DFT results

At the r2SCAN+D3(BJ) level, HfZr3NbN5(110) [I4mm] (thickness t = 4.5 Å) shows a surface energy γ of 1.9 J/m2.
At the DFT (PBEsol) level, a neutral vacant In site in MgZr4InC2 [P-6m2] (supercell size: 32 atoms) shows a DOS near E_F (about ±0.4 eV) of 0.622 states/eV per atom.
At the MS-PBEl level, a neutral vacant Al site (4-fold site) in Ga5Al2N5P2 [P1] (28-atom supercell, elemental reference states) (remark: doubtful: it includes the strain energy of another functional's geometry) shows an E_form of 4.3 eV.
According to rVV10, a substitutional Zr impurity at the Ti site in TiSn2S2Se4 [P-3m1] (substitution level 1/4) has a calculated ε(lowest unoccupied) − ε(highest occupied) of 0.000 eV.
At the DFT (r2SCAN) level, Ni substituting for Ir in HfIrAl2 [Cmcm] (1 in 8) shows a DOS near E_F (about ±0.4 eV) of 0.390 states/eV per atom.
At the DFT (PBEsol) level, a (0001) thin film of EuHg3 (≈8-Å-thick layer) (remark: not the ground state; doubtful) shows a DOS near E_F (about ±0.2 eV) of 1.051 states/eV per atom.
At the DFT (PBEsol) level, hexagonal Gd2O3(0001) [P-3m1] (thickness t = 11.7 Å) shows a mean NN distance of 2.300 Å, a z_max − z_min of the slab's atomic positions of 10.01 Å and a separation of the closest pair of atoms of 2.229 Å.
At the LDA (VWN) level, MnRh2Ga [Fm-3m] shows a DOS near E_F (about ±0.4 eV) of 0.634 states/eV per atom, a spin polarisation of the electronic states near the Fermi level of 76.73 % and a maximum site-projected spin moment of 3.378 μB.
According to DFT (PBEsol), LaSF(11-20) [P-6m2] (thickness t = 16.4 Å) has a calculated band gap of 1.7 eV. As measured, bulk LaSF (tetragonal, PbFCl type, P4/nmm) has an optical gap of 3.0 eV (diffuse reflectance).
According to vdW-DF-cx, a substitutional Y impurity at the Hf site (6-fold site) in Hf3Si2 [P4/mbm] (substitution level 1/18) has a DOS near E_F (about ±0.4 eV) of 0.686 states/eV per atom.
At the DFT (r2SCAN) level, FeTi2O5(001) [Cmcm] (thickness t = 20.0 Å) shows an electron affinity χ of 3.3 eV.
According to DFT (PBEsol), RuPt4Pd3(100) [I4/mmm] (thickness t = 3.9 Å) has a surface energy γ of 2.3 J/m2.